Computed values

crystal, case, functional, remark, transition level above valence band of monoclinic HfO2 (+1/-1) [eV]
"H interstitial (H_i) near the interface, m-HfO2(001) on a-SiO2", "d = 1.5 Å from interface 1 into a-SiO2, bonding: 1 O (q = +1), 1 Hf + 1 Si (q = -1)", r2SCAN, one site in one model; the same calculation in HSE06 missed its lab check, 3.19